{"compound": "IrRu3La2Ge4", "space_group": "P-4m2, tetragonal", "method": "DFT (r2SCAN)", "formation energy from the elements [eV per atom]": -0.78}
{"compound": "Ir2Rh2Ni", "space_group": "Immm, orthorhombic", "system": "193Ir Mössbauer effect", "method": "DFT (r2SCAN)", "δ(Ir) relative to metallic Ir [mm/s]": 0.67}
{"compound": "Ni5Zn4Ga", "space_group": "P4/mmm", "method": "DFT (r2SCAN)", "bare conduction-electron plasma energy Ep [eV]": 6.02, "minimum unscreened plasma energy over polarizations [eV]": 5.17, "energy of the lowest plasmon mode [eV]": 14.94, "plasmonic FOM (−Re ε/Im ε) at 633 nm": 0.60, "solar absorptance of an opaque sample [%]": 37, "daylight transmittance of a 10 nm film [%]": 38}
{"compound": "NpCoRbS3", "space_group": "P2_1/m, monoclinic", "method": "r2SCAN+rVV10", "Rb 4p orbital occupancy per atom": 6.0, "Rb 4p-band center vs. VBM (occupied states) [eV]": -11.37, "Co 3d orbital occupancy per atom": 7.6, "Co 3d-band center vs. VBM (occupied states) [eV]": -2.32, "Np 6d orbital occupancy per atom": 2.3, "Np 5f orbital occupancy per atom": 4.0}
{"compound": "C6ON2S4F", "space_group": "Cmc2_1, orthorhombic", "method": "r2SCAN+rVV10", "density of electronic states at εF [per eV per atom]": 0.23}
{"compound": "CrNa2Cl4", "space_group": "P2_1/c, monoclinic", "method": "r2SCAN+U", "bulk modulus divided by modulus of rigidity": 2.13, "longitudinal elastic wave velocity (vl) [km s⁻¹]": 4.17, "shear wave velocity [km s⁻¹]": 2.24, "average speed of sound [km s⁻¹]": 2.50, "Debye temperature θD [K]": 264, "minimum lattice thermal conductivity κ_min [W m⁻¹ K⁻¹]": 0.60}
{"compound": "hexagonal TiBaS3", "space_group": "P6_3/mmc, hexagonal", "method": "HSE06 + spin-orbit coupling", "me* (lightest direction) [m_e]": 0.19, "me* (heaviest direction) [m_e]": 0.24, "electron density-of-states effective mass [m_e]": 0.19, "conduction band effective density of states Nc at 300 K [per cm³]": 2.1e+18, "hole effective mass mh* [m_e]": 0.73, "mh* in the lightest direction [m_e]": 0.61}
{"compound": "SnYb2", "space_group": "P6_3/mmc, hexagonal", "system": "119Sn Mössbauer effect", "method": "DFT (r2SCAN)", "δ(Sn) relative to CaSnO3 or SnO2 [mm/s]": 1.76, "electric quadrupole splitting at the tin nucleus [mm/s]": -0.18, "electric field gradient Vzz at Sn [×10²¹ V/m²]": 2.20, "EFG asymmetry (Sn)": 0.00}
{"compound": "GaCu4Ca2Ge3", "space_group": "P-4m2, tetragonal", "method": "DFT (r2SCAN)", "spectral reflectance R(λ) at 450 nm [%]": 35, "spectral reflectance R(λ) at 550 nm [%]": 63, "spectral reflectance R(λ) at 633 nm [%]": 66, "spectral reflectance R(λ) at 650 nm [%]": 66}
{"compound": "ZnMg30SrO32", "space_group": "P4/mmm, tetragonal", "method": "DFT (r2SCAN)", "volume [A^3/atom]": 9.6}
{"compound": "SrMoO4", "space_group": "P21/c", "method": "r2SCAN shifted to the HSE06 gap", "threshold energy for direct absorption of 1 per micrometer [eV]": 5.79, "theoretical blueshift of the absorption onset from the bandgap [eV]": 0.04, "threshold energy for direct absorption of 10 per micrometer [eV]": 5.90, "direct contribution to the absorption coefficient at 589 nm [per μm]": 0.00, "ideal solar cell efficiency η (thickness L = 0.5 μm, direct absorption) [%]": 0.0}
{"compound": "Ni9O10", "space_group": "P-1, triclinic", "method": "r2SCAN+U", "effective hole mass along a direction tilted 14° from the c axis [m_e]": 1.0, "mh* (24° from b) [m_e]": 3.3, "effective mass of holes at 24° to the bc-plane normal [m_e]": 7.0}
{"compound": "IrCaB", "space_group": "Cmce, orthorhombic", "method": "DFT (r2SCAN)", "mean atoms-in-molecules (AIM) basin volume for Ca [Å³]": 14.1, "mean atoms-in-molecules (AIM) basin volume for Ir [Å³]": 28.3, "mean atoms-in-molecules (AIM) basin volume for B [Å³]": 11.5}
{"compound": "Sn4GeSe5", "space_group": "I4, tetragonal", "method": "r2SCAN+rVV10", "calculated density [g/cm³]": 5.97}
{"compound": "K3PuSi2O7", "space_group": "Cmcm", "method": "r2SCAN+U", "formation energy from the elements [eV per atom]": -2.91}
{"compound": "NiSe2O6", "space_group": "P2_1/c, monoclinic", "method": "r2SCAN+U", "shear modulus G [GPa]": 34.4, "Young modulus [GPa]": 83.9, "Poisson ratio (ν)": 0.22, "calculated density [g/cm³]": 4.43, "hydrostatic bulk modulus [GPa]": 45.1, "universal anisotropy": 3.0}